Calculated properties

| Crystal | Case | Theory | Remark | Negative of the energy of occupied level 8 relative to vacuum, counted from the highest, degenerate levels grouped [eV] | Negative of the energy of occupied level 9 relative to vacuum, counted from the highest, degenerate levels grouped [eV] | Negative of the energy of occupied level 10 relative to vacuum, counted from the highest, degenerate levels grouped [eV] |
|---|---|---|---|---|---|---|
| gaseous Sb(SH)3 | name: tris(sulfanyl)antimony | G0W0@ωB97X-D3(BJ)//ωB97X-D3(BJ) | not checked against measurements | 17.4 | 22.3 | 23.5 |